DD-PBE0 on HSE06 geometries run on 4H-carborundum, substitutional N on the C site complexed with a Si antisite on the C site (NC–SiC), 4H polytype, charge 0, spin 1/2, on the hexagonal site of C and the quasi-cubic site of C, about Cs symmetry, nucleus: Si with 4 Si at 2.15 to 2.19 Å, part of the defect, 2.17 Å from the atom with the most spin (remark: this charge is never the stable one) finished: spin density integrated over the atom's Voronoi cell = 0.009 electrons
DD-PBE0 on HSE06 geometries run on ordered Hf0.5Zr0.5O2 [No. 7], substitutional W on the Hf site complexed with an O self-interstitial (W_Hf–O_i), polar orthorhombic phase, Hf and Zr in alternate (001) planes, charge +1, spin 1/2, about C1 symmetry, nucleus: Hf with 7 O at 2.02 to 2.25 Å, 3.14 Å from the atom with the most spin (remark: this charge is never the stable one) finished: spin density integrated over the atom's Voronoi cell = -0.004 electrons
r2SCAN on HSE06 geometries run on beta-gallium sesquioxide [No. 12], substitutional Li on the Ga site complexed with substitutional Ti on the Ga site (LiGa–TiGa), charge +1, spin 1, on the Ga site with 4 O at a mean 1.84 Å and the Ga site with 6 O at a mean 2.00 Å, about C1 symmetry, nucleus: Ga with 4 O at 1.82 to 1.89 Å, 1.89 Å from the atom with the most spin finished: spin density integrated over the atom's Voronoi cell = -0.007 electrons
HSE06 run on baddeleyite (zirconium(IV) oxide), substitutional Cl on the O site complexed with substitutional Sc on the Zr site (ClO–ScZr), charge -1, spin 1/2, on the O site with 3 Zr at a mean 2.09 Å, about C1 symmetry, nucleus: Zr with 7 O at 2.07 to 2.28 Å, 3.14 Å from the atom with the most spin finished: spin density integrated over the atom's Voronoi cell = 0.175 electrons, integrated s spin density inside the atomic PAW sphere = 0.014 electrons, atomic p spin population ρp (PAW sphere) = 0.001 electrons, d-orbital spin population in the atom's PAW sphere = 0.122 electrons, f component of the site's PAW-sphere spin magnetisation = 0.001 electrons
r2SCAN on HSE06 geometries run on monoclinic HfO2 [P21/c], interstitial Rh, charge 0, spin 1/2, about C1 symmetry, nucleus: Rh with 5 O at 2.11 to 2.44 Å and 2 Hf at 2.46 to 2.52 Å, part of the defect and with the most spin (remark: this charge is never the stable one) finished: spin density integrated over the atom's Voronoi cell = 0.769 electrons
PBEsol on HSE06 geometries run on zinc blende gallium monoarsenide [No. 216], substitutional B on the Ga site complexed with a H interstitial (B_Ga–H_i), charge 0, spin 1/2, about C3v symmetry, nucleus: Ga with 4 As at 2.43 to 2.45 Å, 2.43 Å from the atom with the most spin, mean of 3 alike finished: spin density integrated over the atom's Voronoi cell = 0.012 electrons
r2SCAN on HSE06 geometries run on alpha-quartz silicon(IV) oxide, substitutional Ir on the Si site (IrSi), charge -2, spin 1/2, about C1 symmetry, nucleus: Ir with 4 O at 1.98 to 2.05 Å, part of the defect and with the most spin finished: spin density integrated over the atom's Voronoi cell = 0.777 electrons
DD-PBE0 on HSE06 geometries run on zinc blende Si0.5Ge0.5, substitutional Ga on the Si site complexed with substitutional Ga on the Si site (GaSi–GaSi), an ordered alloy, charge -1, spin 1/2, about C2v symmetry, nucleus: Si with 4 Ge at 2.40 Å, 9.92 Å from the atom with the most spin, mean of 2 alike (remark: the cell is far too small for this state) finished: spin density integrated over the atom's Voronoi cell = 0.011 electrons
DD-PBE0 on HSE06 geometries run on HfSiO4 [I41/amd], Co on Hf's site, charge -3, spin 1, about C2v symmetry, nucleus: Si with 4 O at 1.60 to 1.64 Å, 3.48 Å from the atom with the most spin, mean of 2 alike finished: spin density integrated over the atom's Voronoi cell = 0.001 electrons
DD-PBE0 on HSE06 geometries run on beta-Si3N4 [P63/m], C on Si's site next to Hf on Si's site, charge -3, spin 1/2, about C1 symmetry, nucleus: Si with 4 N at 1.70 to 1.74 Å, 2.6 Å from the atom with the most spin finished: spin density integrated over the atom's Voronoi cell = 0.021 electrons
r2SCAN on HSE06 geometries run on elemental silicon-I, S at a substitutional site (SSi), charge +1, spin 1/2, about Td symmetry, nucleus: Si with 4 Si at 2.36 to 2.37 Å, 5.87 Å from the atom with the most spin, mean of 12 alike finished: spin density integrated over the atom's Voronoi cell = 0.006 electrons
HSE06 run on A-type lanthanum sesquioxide, substitutional Sc on the La site (ScLa), charge +1, spin 1/2, about Cs symmetry, nucleus: La with 7 O at 2.33 to 2.77 Å, 2.77 Å from the atom with the most spin, mean of 2 alike finished: spin density integrated over the atom's Voronoi cell = -0.005 electrons, atomic p spin population ρp (PAW sphere) = -0.001 electrons, d-orbital spin population in the atom's PAW sphere = -0.002 electrons
DD-PBE0 on HSE06 geometries run on diamond-cubic germanium [No. 227], Cr at a substitutional site (CrGe), at the measured lattice, charge -1, spin 3/2, about C3v symmetry, nucleus: Ge with 3 Ge at 2.43 Å and 1 Cr at 2.45 Å, 2.45 Å from the atom with the most spin (remark: may be spin-contaminated; sensitive to the k-mesh) finished: spin density integrated over the atom's Voronoi cell = -0.011 electrons
r2SCAN on HSE06 geometries run on MgO [Fm-3m], Rh on Mg's site, charge -1, spin 1, about Oh symmetry, nucleus: Rh with 6 O at 2.28 Å, part of the defect and with the most spin finished: spin density integrated over the atom's Voronoi cell = 1.616 electrons
PBEsol on HSE06 geometries run on zinc blende gallium monophosphide, substitutional S on the P site complexed with a Ga vacancy (SP–VGa), charge -1, spin 1/2, about Cs symmetry, nucleus: P with 4 Ga at 2.36 to 2.38 Å, 3.95 Å from the atom with the most spin, mean of 2 alike finished: spin density integrated over the atom's Voronoi cell = 0.025 electrons
HSE06 run on rutile SnO2 [P42/mnm], Nb on Sn's site next to Zn on Sn's site, charge 0, spin 1/2, about Cs symmetry, nucleus: Sn with 6 O at 2.00 to 2.17 Å, 2.17 Å from the atom with the most spin finished: spin density integrated over the atom's Voronoi cell = -0.006 electrons, integrated s spin density inside the atomic PAW sphere = -0.003 electrons, atomic p spin population ρp (PAW sphere) = -0.007 electrons, d-orbital spin population in the atom's PAW sphere = -0.003 electrons, f component of the site's PAW-sphere spin magnetisation = 0.001 electrons
r2SCAN on HSE06 geometries run on cubic indium monophosphide [No. 216], substitutional O on the P site complexed with substitutional Si on the In site (OP–SiIn), charge +1, spin 1/2, about Cs symmetry, nucleus: In with 3 P at 2.54 to 2.56 Å, with the most spin, mean of 2 alike (remark: this charge is never the stable one) finished: spin density integrated over the atom's Voronoi cell = 0.209 electrons
DD-PBE0 on HSE06 geometries run on hexagonal gallium mononitride, substitutional As on the N site complexed with substitutional Fe on the Ga site (AsN–FeGa), charge +1, spin 2, about C3v symmetry, nucleus: Fe with 3 N at 1.91 Å and 1 As at 2.30 Å, part of the defect and with the most spin (remark: may be spin-contaminated) finished: spin density integrated over the atom's Voronoi cell = 3.562 electrons
DD-PBE0 on HSE06 geometries run on wurtzite aluminium nitride [No. 186], substitutional Be on the Al site complexed with substitutional Sc on the Al site (BeAl–ScAl), charge +1, spin 1, about C1 symmetry, nucleus: Sc with 4 N at 2.02 to 2.14 Å, part of the defect, 3.77 Å from the atom with the most spin finished: spin density integrated over the atom's Voronoi cell = 0.063 electrons
r2SCAN on HSE06 geometries run on sapphire (aluminum(III) oxide), substitutional C on the Al site complexed with substitutional Mg on the Al site (CAl–MgAl), charge +2, spin 1, about C1 symmetry, nucleus: O with 4 Al at 1.86 to 2.03 Å, 2.5 Å from the atom with the most spin finished: spin density integrated over the atom's Voronoi cell = 0.124 electrons